## HgS5Zn4 (space group I-4, no. 82), (001)-plane biaxial strain: +1.6%
Stillinger-Weber (force field) results
strain energy E_s: 2.853 meV per atom
average in-plane stress (tensile positive): 1.360 GPa

## CHfInSc2 (space group P4/mmm, no. 123), [110] axis strained uniaxially by +1.5%
MACE-MPA-0 (machine-learned potential) results
strain energy E_s: 2.502 meV per atom
stress along the uniaxial loading direction (positive for tension): 2.830 GPa

## CdCN2 (space group R-3m), +1.5% uniaxial strain along [11-20], other dimensions held
PBEsol results
strain energy E_s: 1.058 meV per atom
stress along the uniaxial loading direction (positive for tension): 1.709 GPa

## BiSb3S4Te2 (space group Cm), +2% uniaxial strain along [010]
r²SCAN+D3(BJ) results
strain energy E_s: 2.486 meV per atom
stress along the uniaxial loading direction (positive for tension): 1.420 GPa

## InAlP2 (space group P-4m2), +1.5% biaxial strain in the (100) plane
PET-MAD-S 1.6 (machine-learned potential) results
strain energy E_s: 4.566 meV per atom
average in-plane stress (tensile positive): 2.114 GPa

## Al3AsP2 (space group Imm2, no. 44), biaxially strained by +1.5% in the (100) plane, cell otherwise fixed
PBEsol results
strain energy E_s: 5.645 meV per atom
average in-plane stress (tensile positive): 2.785 GPa

## BiMoN3 (space group Cmcm, no. 63), (001)-plane biaxial strain: -1%
PBEsol results
strain energy E_s: 2.307 meV per atom
average in-plane stress (tensile positive): -2.709 GPa

## LiNbO3-type O3TiZn (space group R3c, no. 161), biaxially strained by +3% in the (0001) plane, cell otherwise fixed
LDA results
strain energy E_s: 27.18 meV per atom
average in-plane stress (tensile positive): 14.11 GPa